Simulation summary

When tetragonal Sn$_{3}$Zn$_{3}$As$_{4}$ (#111) is calculated with DFT-PBE, the cell volume per atom is 26.6 Å^3/atom.